Simulation summary

isolated neutral Zn–Cd atom pair, lowest-energy electronic solution found, head-on encounter, energy as ECM | scalar-relativistic r2SCAN (remark: not checked against measurements) | internuclear separation at closest approach for E = 1 eV: 2.209 Å | internuclear separation at closest approach for E = 3 eV: 1.948 Å | internuclear separation at closest approach for E = 10 eV: 1.651 Å | internuclear separation at closest approach for E = 30 eV: 1.386 Å | internuclear separation at closest approach for E = 100 eV: 1.112 Å | internuclear separation at closest approach for E = 300 eV: 0.866 Å
isolated neutral Si–Xe atom pair, lowest-energy electronic solution found, head-on encounter, energy as ECM | scalar-relativistic r2SCAN (remark: not checked against measurements) | internuclear separation at closest approach for E = 1000 eV: 0.565 Å | internuclear separation at closest approach for E = 3000 eV: 0.3781 Å
isolated neutral Ga–Mo atom pair, lowest-energy electronic solution found, head-on encounter, energy as ECM | scalar-relativistic MP2 (remark: not checked against measurements) | internuclear separation at closest approach for E = 1000 eV: 0.613 Å
isolated neutral Ba–W atom pair, lowest-energy electronic solution found, head-on encounter, energy as ECM | scalar-relativistic CCSD(T) (remark: not checked against measurements; lacks spin-orbit coupling, which matters here; less sure, as one determinant describes the pair poorly) | internuclear separation at closest approach for E = 1 eV: 2.160 Å | internuclear separation at closest approach for E = 3 eV: 1.997 Å
isolated neutral O–Cd atom pair, lowest-energy electronic solution found, head-on encounter, energy as ECM | scalar-relativistic PBE0 (remark: not checked against measurements) | internuclear separation at closest approach for E = 1 eV: 1.590 Å | internuclear separation at closest approach for E = 3 eV: 1.490 Å | internuclear separation at closest approach for E = 10 eV: 1.321 Å | internuclear separation at closest approach for E = 30 eV: 1.121 Å | internuclear separation at closest approach for E = 100 eV: 0.876 Å | internuclear separation at closest approach for E = 300 eV: 0.663 Å
isolated neutral F–Si atom pair, lowest-energy electronic solution found, head-on encounter, energy as ECM | scalar-relativistic CCSD(T) (remark: not checked against measurements) | internuclear separation at closest approach for E = 1000 eV: 0.3296 Å | internuclear separation at closest approach for E = 3000 eV: 0.1988 Å
isolated neutral Ne–Ba atom pair, lowest-energy electronic solution found, head-on encounter, energy as ECM | scalar-relativistic Hartree-Fock (remark: not checked against measurements; the basis may hold a barely bound electron too tightly) | internuclear separation at closest approach for E = 3000 eV: 0.3405 Å
isolated neutral Sc–Zn atom pair, lowest-energy electronic solution found, head-on encounter, energy as ECM | scalar-relativistic CCSD(T) (remark: not checked against measurements) | internuclear separation at closest approach for E = 1000 eV: 0.519 Å | internuclear separation at closest approach for E = 3000 eV: 0.3538 Å
isolated neutral O–Ti atom pair, lowest-energy electronic solution found, head-on encounter, energy as ECM | scalar-relativistic CCSD(T) (remark: not checked against measurements) | internuclear separation at closest approach for E = 1 eV: 1.210 Å | internuclear separation at closest approach for E = 3 eV: 1.173 Å | internuclear separation at closest approach for E = 10 eV: 1.078 Å | internuclear separation at closest approach for E = 30 eV: 0.927 Å | internuclear separation at closest approach for E = 100 eV: 0.732 Å | internuclear separation at closest approach for E = 300 eV: 0.557 Å
isolated neutral N–Cu atom pair, lowest-energy electronic solution found, head-on encounter, energy as ECM | scalar-relativistic Hartree-Fock (remark: not checked against measurements) | internuclear separation at closest approach for E = 3000 eV: 0.2288 Å
isolated neutral Ba–Lu atom pair, lowest-energy electronic solution found, head-on encounter, energy as ECM | scalar-relativistic ωB97M-V (remark: not checked against measurements) | internuclear separation at closest approach for E = 1000 eV: 0.746 Å | internuclear separation at closest approach for E = 3000 eV: 0.551 Å
isolated neutral C–Ca atom pair, lowest-energy electronic solution found, head-on encounter, energy as ECM | scalar-relativistic Hartree-Fock (remark: not checked against measurements) | internuclear separation at closest approach for E = 1000 eV: 0.3217 Å | internuclear separation at closest approach for E = 3000 eV: 0.1925 Å
isolated neutral As–Sb atom pair, lowest-energy electronic solution found, head-on encounter, energy as ECM | scalar-relativistic PBE0 (remark: not checked against measurements) | internuclear separation at closest approach for E = 1000 eV: 0.660 Å | internuclear separation at closest approach for E = 3000 eV: 0.4681 Å
isolated neutral Os–Pb atom pair, lowest-energy electronic solution found, head-on encounter, energy as ECM | scalar-relativistic LDA (remark: not checked against measurements; lacks spin-orbit coupling, which matters here) | internuclear separation at closest approach for E = 1 eV: 1.945 Å | internuclear separation at closest approach for E = 3 eV: 1.889 Å | internuclear separation at closest approach for E = 10 eV: 1.753 Å | internuclear separation at closest approach for E = 30 eV: 1.552 Å | internuclear separation at closest approach for E = 100 eV: 1.286 Å
isolated neutral Be–Mo atom pair, lowest-energy electronic solution found, head-on encounter, energy as ECM | scalar-relativistic LDA (remark: not checked against measurements) | internuclear separation at closest approach for E = 1000 eV: 0.3522 Å | internuclear separation at closest approach for E = 3000 eV: 0.2108 Å
isolated neutral Na–Cs atom pair, lowest-energy electronic solution found, head-on encounter, energy as ECM | scalar-relativistic r2SCAN (remark: not checked against measurements) | internuclear separation at closest approach for E = 1 eV: 2.499 Å | internuclear separation at closest approach for E = 3 eV: 2.130 Å | internuclear separation at closest approach for E = 10 eV: 1.734 Å | internuclear separation at closest approach for E = 30 eV: 1.380 Å | internuclear separation at closest approach for E = 100 eV: 1.023 Å | internuclear separation at closest approach for E = 300 eV: 0.772 Å
isolated neutral Br–Y atom pair, lowest-energy electronic solution found, head-on encounter, energy as ECM | scalar-relativistic Hartree-Fock (remark: not checked against measurements) | internuclear separation at closest approach for E = 1 eV: 1.980 Å | internuclear separation at closest approach for E = 3 eV: 1.901 Å | internuclear separation at closest approach for E = 10 eV: 1.726 Å | internuclear separation at closest approach for E = 30 eV: 1.484 Å | internuclear separation at closest approach for E = 100 eV: 1.162 Å | internuclear separation at closest approach for E = 300 eV: 0.881 Å
isolated neutral Si–Pb atom pair, lowest-energy electronic solution found, head-on encounter, energy as ECM | scalar-relativistic r2SCAN (remark: not checked against measurements; lacks spin-orbit coupling, which matters here) | internuclear separation at closest approach for E = 1 eV: 1.890 Å | internuclear separation at closest approach for E = 3 eV: 1.787 Å | internuclear separation at closest approach for E = 10 eV: 1.591 Å | internuclear separation at closest approach for E = 30 eV: 1.353 Å | internuclear separation at closest approach for E = 100 eV: 1.072 Å
isolated neutral C–Rb atom pair, lowest-energy electronic solution found, head-on encounter, energy as ECM | scalar-relativistic Hartree-Fock (remark: not checked against measurements) | internuclear separation at closest approach for E = 1000 eV: 0.3906 Å | internuclear separation at closest approach for E = 3000 eV: 0.2419 Å
isolated neutral Ar–Pd atom pair, lowest-energy electronic solution found, head-on encounter, energy as ECM | scalar-relativistic PBE0 (remark: not checked against measurements) | internuclear separation at closest approach for E = 1000 eV: 0.571 Å | internuclear separation at closest approach for E = 3000 eV: 0.3898 Å
isolated neutral O–Ba atom pair, lowest-energy electronic solution found, head-on encounter, energy as ECM | scalar-relativistic CCSD(T) (remark: not checked against measurements) | internuclear separation at closest approach for E = 1000 eV: 0.4775 Å | internuclear separation at closest approach for E = 3000 eV: 0.312 Å
isolated neutral Ge–Sn atom pair, lowest-energy electronic solution found, head-on encounter, energy as ECM | scalar-relativistic LDA (remark: not checked against measurements) | internuclear separation at closest approach for E = 1000 eV: 0.646 Å | internuclear separation at closest approach for E = 3000 eV: 0.462 Å
an isolated pair of neutral Ca and Au atoms, lowest electronic state found, head-on collision, by centre-of-mass energy | scalar-relativistic CCSD(T) (remark: not checked against measurements) | internuclear separation at closest approach for E = 1 eV: 1.974 Å | internuclear separation at closest approach for E = 3 eV: 1.857 Å | internuclear separation at closest approach for E = 10 eV: 1.638 Å | internuclear separation at closest approach for E = 30 eV: 1.388 Å | internuclear separation at closest approach for E = 100 eV: 1.105 Å
isolated neutral Cl–I atom pair, lowest-energy electronic solution found, head-on encounter, energy as ECM | scalar-relativistic r2SCAN (remark: not checked against measurements) | internuclear separation at closest approach for E = 1000 eV: 0.592 Å | internuclear separation at closest approach for E = 3000 eV: 0.3979 Å